Computed values

formula	system	functional	remark	segregation energy from the film's middle (negative if favorable) [eV per Si]
isolated slab of 6 cation layers cleaved from bulk rutile GeO<sub>2</sub> (P42/mnm) along the (110) plane	unpassivated slab, 2×1 in-plane supercell, 1 Si in place of Ge per 36 Å², dopants in the second cation plane	one-shot HSE06 on r²SCAN+rVV10 orbitals and geometries	the same calculation in r2SCAN+rVV10 missed its lab check	-0.045
P-3m1 hexagonal La<sub>2</sub>O<sub>3</sub> (0001) film, free-standing, 6 cation layers	indexed on a 3.9 × 3.9 × 6.1 Å cell, 2×2 cell, bare, doped with 1 Si for La and 1 N for O per 53 Å² cell, dopants in the outermost cation layer	PBEsol on r²SCAN+rVV10 geometries	the same calculation in r2SCAN+rVV10 missed its lab check; includes a lasting rearrangement of the host	-1.735
I41/amd TiO<sub>2</sub> (anatase) as a freestanding (101) slab 6 cation layers thick	unpassivated slab, 2×1 in-plane supercell, 1 Si in place of Ti per 39 Å², dopants in the second cation plane	one-shot HSE06 on r²SCAN+rVV10 orbitals and geometries	the same calculation in r2SCAN+rVV10 missed its lab check	-0.081
vacuum-separated Hf<sub>0.5</sub>Zr<sub>0.5</sub>O<sub>2</sub> (-111) slab containing 6 cation layers and constructed from the monoclinic structure (space group P21/c)	Hf and Zr in alternate planes, 2×1 cell, bare, doped with 1 Si for Hf per 88 Å² cell, dopants in the second cation layer	one-shot HSE06 on r²SCAN+rVV10 orbitals and geometries	the same calculation in r2SCAN+rVV10 missed its lab check	0.013